When a (10$\bar{1}$0) slab of Sc$_3$ZnGa$_3$Ge$_2$ (P$\bar{6}$2m) (17.6 Å slab) is calculated with DFT-PBEsol, the work function is 3.50 eV. We ran DFT-PBEsol on a neutral Fe-on-Al antisite defect (Fe$_{Al}$) in Fe$_2$PdAl$_2$B$_2$ (Cmmm) (pure-element reservoirs, 35-atom supercell) and found that its formation energy is 1.04 eV. When Nb at the Ge position (Nb$_{Ge}$) in β-MoGe$_2$ (1/18 substitution) is calculated with DFT-r2SCAN, the substitution energy is 1.19 eV. When VP$_2$O$_7$ (P1) is calculated with DFT-HSE06, the lattice constant a is 4.346 Å, the lattice constant b is 8.096 Å and the lattice constant c is 8.092 Å. When a neutral N self-interstitial (N$_{i}$) in La$_3$Ni$_2$N$_3$P$_2$ (I4/mmm) (pure-element reservoirs, 50-atom supercell) is calculated with SG4 (remark: doubtful: it includes the strain energy of another functional's geometry), the formation energy is 0.11 eV. We ran DFT-HSE06 on TaV$_3$Ga$_2$C$_2$ (P3m1) and found that its calculated band gap is 0.00 eV. When Ta at the Nb position (Ta$_{Nb}$) in Nb$_2$Cr$_3$Si (P6$_3$/mmc) (8.33% Ta-doped) is calculated with DFT-HSE06, the density of states within about 0.4 eV of the Fermi level is 0.314 states/eV per atom. When a (100) slab of TiMoN (P4/nmm) (7.6 Å slab) is calculated with MS1, the work function is 3.43 eV. We ran DFT-PBEsol on the (11-20) surface of AgAlSe2 (P3m1) (3.7 Å film) and found that its surface energy is 0.08 J/m2. We ran DFT-r2SCAN on Zn at the Mg position (Zn$_{Mg}$) in MgCuSnS$_4$ (Imma) (1/4 substitution) and found that its lattice constant a is 7.218 Å, its lattice constant b is 7.416 Å, its lattice constant c is 10.30 Å, its mean distance from the doped site to its 6 nearest neighbours is 2.510 Å and its change in volume per atom is -0.757 %. When Cu$_2$ZnGa$_2$S$_5$ (Cm) is calculated with DFT-r2SCAN, the volume is 18.8 Å³/atom. When Ag$_{13}$Al$_2$Ga$_{11}$O$_{26}$ (P$\bar{1}$) (large pair separation) is calculated with DFT-r2SCAN, the calculated widest gap near the Fermi level is 1.230 eV and the calculated gap between filled and empty levels is 1.230 eV. We ran DFT-r2SCAN on Hf5ZrCO2 (Cm) and found that its mean distance from Zr to its 3 nearest neighbours is 2.296 Å and its mean distance from Hf to its 3 nearest neighbours is 2.273 Å. When a neutral Al-on-Zn antisite defect (Al$_{Zn}$) in Mg$_5$Zn$_4$Al$_4$ (P$\bar{1}$) (pure-element reservoirs, 26-atom supercell) is calculated with DFT-HSE06 (remark: doubtful: it includes the strain energy of another functional's geometry), the formation energy is 0.33 eV. We ran DFT (LDA) on a neutral Co-on-Si antisite defect (Co$_{Si}$) in CaCo$_2$SiP (I4mm) (cell size N$_{atoms}$ = 25) and found that its density of states within about 0.4 eV of the Fermi level is 0.698 states/eV per atom. We ran DFT-r2SCAN on Pb substituting for In (4-fold site) in Au2CuIn2Sn (P-4m2) (1 in 8) and found that its density of states within about 0.4 eV of the Fermi level is 0.361 states/eV per atom. When MgY$_2$Cd$_4$ (C2/m) is calculated with DFT-r2SCAN, the bulk modulus is 60 GPa. When a (010) slab of Pd$_3$Au$_4$Cu (C2/m) (4.0 Å slab) is calculated with DFT-r2SCAN, the density of states within about 0.2 eV of the Fermi level is 0.594 states/eV per atom. We ran r2SCAN+rVV10 on a (100) slab of TiCuGeSi (P4/nmm) (3.6 Å slab) and found that its density of states within about 0.2 eV of the Fermi level is 0.435 states/eV per atom. We ran DFT-PBEsol on a (001) slab of GaP (P4$_2$/mnm) (5.8 Å slab) and found that its electron affinity is 4.80 eV. Experimentally, GaP (F-43m) has an electron affinity of 3.75 eV. When Sn at the Mg position (Sn$_{Mg}$) in BaMg$_2$Ge$_2$ (I4/mmm) (1/10 substitution) is calculated with optB88-vdW, the substitution energy is 0.80 eV. When Ir substituting for Mo (site 1 of 2) in β′-MoO3 (P21/c) (1 in 8) is calculated with DFT-r2SCAN, the net spin moment of the cell is 3 μB. When a neutral F interstitial in CsSc2F7 (Cmmm) (30-atom cell, from the pure elements) is calculated with r2SCAN+D3(BJ) (remark: doubtful: it includes the strain energy of another functional's geometry), the formation energy is 0.23 eV. We ran HISS+SOC on HfSn$_4$S$_6$Se$_4$ (P3m1) and found that its calculated widest gap near the Fermi level is 1.070 eV and its calculated gap between filled and empty levels is 1.070 eV. When a (110) slab of Hg$_2$SSe (I$\bar{4}$2d) (12.7 Å slab) is calculated with DFT-r2SCAN, the calculated band gap is 0.60 eV. When a neutral Te-on-Sc antisite defect (Te$_{Sc}$) (next to 3 As and 3 Te) in Sc$_3$As$_2$Te (P6$_3$/mmc) (pure-element reservoirs, 48-atom supercell) is calculated with DFT-HSE06 (remark: doubtful: it includes the strain energy of another functional's geometry), the formation energy is 5.13 eV. We ran DFT-PBEsol on a (0001) film of Pd3Ni (about 9 Å thick, with Zn for the outermost Pd) and found that its density of states within about 0.2 eV of the Fermi level is 0.710 states/eV per atom. When a (110) film of RbScO2 (about 10 Å thick (on the ordered crystal's own axes), with Na for the outermost Rb) is calculated with DFT-HSE06, the calculated smallest direct gap is 4.168 eV. We ran DFT-HSE06 on the (010) surface of ScIn4N5 (Cm) (3.5 Å film) and found that its calculated band gap is 2.01 eV. When YScN$_2$ (I4$_1$/amd) is calculated with DFT-r2SCAN, the formation energy is -2.02 eV/atom. We ran DFT-HSE06 on a two-dimensional crystal of TlCdF$_2$Br (P4mm) (thickness 1 layer) (remark: doubtful) and found that its ionization energy is 3.18 eV. We ran rVV10 on a two-dimensional crystal of α-As (2-layer) and found that its mean electron effective mass is 0.22 m_e.